{"formula": "Nb3Te", "sg": "Pm-3n", "xc": "r²SCAN", "mean phonon frequency (Nb) [cm-1]": 177, "mean phonon frequency (Te) [cm-1]": 146}
{"formula": "Na4NpO5", "sg": "I4/m", "xc": "r²SCAN", "mean phonon frequency (Na) [cm-1]": 213, "mean phonon frequency (Np) [cm-1]": 161, "mean phonon frequency (O) [cm-1]": 382}
{"formula": "defect chalcopyrite CdIn2Te4", "sg": "I-4", "xc": "r2SCAN+rVV10", "mean phonon frequency (Cd) [cm-1]": 94, "mean phonon frequency (In) [cm-1]": 116, "mean phonon frequency (Te) [cm-1]": 102}
{"formula": "MgCu2-type SrAl2", "xc": "r²SCAN", "mean phonon frequency (Sr) [cm-1]": 118, "mean phonon frequency (Al) [cm-1]": 193}
{"formula": "Y2MnSe4", "sg": "Fd-3m", "xc": "r2SCAN+rVV10", "mean phonon frequency (Y) [cm-1]": 144, "mean phonon frequency (Mn) [cm-1]": 152, "mean phonon frequency (Se) [cm-1]": 137}
{"formula": "stannite Cu2CdSnS4", "xc": "r²SCAN", "mean phonon frequency [cm-1]": 186, "Debye temperature of the mean phonon frequency [K]": 356, "widest phonon gap [cm-1]": 78, "zero point energy [meV/atom]": 34.5, "isochoric specific heat at 298 K [J/(g K)]": 0.377}
{"formula": "Ba2Hf3S8", "sg": "C2/m", "xc": "r2SCAN+rVV10", "mean phonon frequency (Ba) [cm-1]": 90, "mean phonon frequency (Hf) [cm-1]": 110, "mean phonon frequency (S) [cm-1]": 238}
{"formula": "MnRh2Te2Se2", "sg": "C2/m", "xc": "r²SCAN", "mean phonon frequency (Mn) [cm-1]": 131, "mean phonon frequency (Rh) [cm-1]": 165, "mean phonon frequency (Te) [cm-1]": 131, "mean phonon frequency (Se) [cm-1]": 145}
{"formula": "La2FeSbO7", "sg": "Imma", "xc": "r2SCAN+U", "mean phonon frequency (La) [cm-1]": 136, "mean phonon frequency (Fe) [cm-1]": 218, "mean phonon frequency (Sb) [cm-1]": 237, "mean phonon frequency (O) [cm-1]": 406}
{"formula": "Hg3Te2S", "sg": "Cmc2_1", "xc": "r2SCAN+rVV10", "mean phonon frequency [cm-1]": 103, "Debye temperature of the mean phonon frequency [K]": 198, "widest phonon gap [cm-1]": 85, "zero point energy [meV/atom]": 19.2, "isochoric specific heat at 298 K [J/(g K)]": 0.163}
{"formula": "SrRu4Sb12", "sg": "Im-3", "xc": "r²SCAN", "mean phonon frequency (Sr) [cm-1]": 80, "mean phonon frequency (Ru) [cm-1]": 175, "mean phonon frequency (Sb) [cm-1]": 129}
{"formula": "Cs2BaThS4", "sg": "P2/m", "xc": "r2SCAN+rVV10", "mean phonon frequency (Cs) [cm-1]": 57, "mean phonon frequency (Ba) [cm-1]": 95, "mean phonon frequency (Th) [cm-1]": 98, "mean phonon frequency (S) [cm-1]": 194}